C₁₂H₂₀N₁₂Na₂NiO₁₈ [No. 2] by r2SCAN+rVV10 -> incompressibility 34 GPa